Computed values

We ran r2SCAN+rVV10 on Pb2Se5 (C2) and found that its bulk modulus is 23 GPa.